ZrCp(NMe2)3 adsorbed on amorphous SiO2 with 4.1 Si-CH3 per nm², molecularly adsorbed at 0.69 per nm² | r²SCAN+rVV10 (remark: one small patch, and a learned potential made the glass) | deformation energy of the surface 0.01 eV | deformation energy of the adsorbate 0.05 eV | interaction energy of the deformed adsorbate and surface -0.83 eV | nonlocal dispersion term of the adsorption energy -0.58 eV